Simulation summary

Calculations on one impact of a neutral 50 eV Ar atom on amorphous SiO₂ bearing F, in a rearranged configuration (normal incidence, aimed 0.1 Å from the highest Si atom, on a line passing 0.89 Å from an F 0.8 Å above the top and 0.10 Å from an Si 0.4 Å below the top, slab at 0 K) with RPBE on r2SCAN geometries (remark: not checked against measurements; one trajectory, not a mean; a learned potential made the glass) yield a total-energy difference, final state (relaxed slab, departed species at rest) minus initial state (undisturbed slab, free projectile) of 6.63 eV.

With r2SCAN+rVV10 on r2SCAN geometries, we obtain for one impact of a neutral 50 eV Ar atom on fluorine-terminated silicon (100) in the 2×1 reconstruction (one F at each end of every dimer) (incident along the surface normal, aim point 0.1 Å from the topmost Si, trajectory 0.59 Å from F (1.5 Å above the top) and 0.10 Å from a top Si, T = 0 K) (remark: not checked against measurements; one trajectory, not a mean) a total-energy difference, final state (relaxed slab, departed species at rest) minus initial state (undisturbed slab, free projectile) of 3.74 eV.